First-principles data

According to DFT (PBEsol), SrLaSn4 [P2/m, monoclinic] has a formation energy of -0.5 eV per atom.